Calculated properties

Formula  Case  Functional  Remark  Result
OH-terminated amorphous SiO2 (4.1 OH nm⁻²)  reaction [C2F3O2]* + Ru(tmm)(CO)3 → [C2F3O2]Ru(tmm)(CO)2* + CO (Ru(tmm)(CO)3 = tricarbonyl(trimethylenemethane)ruthenium) at a full inhibitor layer of CF3COOH (bound by CF3COOH + OH* → C2O2F3* + H2O; 3.4 per nm²), less one molecule per cell,, 1.45 nm² cell, gas at 10 Pa  transition-state theory on ωB97M-V//r2SCAN+rVV10  not checked against measurements; an unconfirmed saddle; one patch of a glass that a learned potential made; the slab has a lower form; with estimated vibrations  log10 of the site-normalized net reaction rate in s⁻¹ at 150 °C, with competing channels neglected -13.2; log10 of the site-normalized net reaction rate in s⁻¹ at 250 °C, with competing channels neglected -11.0; log10 of the site-normalized net reaction rate in s⁻¹ at 350 °C, with competing channels neglected -9.5
O-site vacancy in an amorphous InGaZnO4 model cooled at 3 K/ps  mean over sites  HSE06 (relaxed in HSE06)  a learned potential made the glass; not checked against measurements  minimum one-hop energy barrier for vacancy migration, charge +2 0.68 eV